Computed values

Within DFT-HSE06, CaYO2(NO2) (space group Cm) is found to have a formation energy of -2.21 eV/atom. Within DFT-PBE, Ba2PbGeO6 (space group Fm-3m) (no spin) is found to have a formation energy of -1.88 eV/atom. Within DFT-r2SCAN, ZrTiAgZn (space group F-43m) is found to have a formation energy of -0.08 eV/atom. Within DFT-PBE, Cs2ThI6 (space group Fm-3m) is found to have a formation energy of -1.45 eV/atom.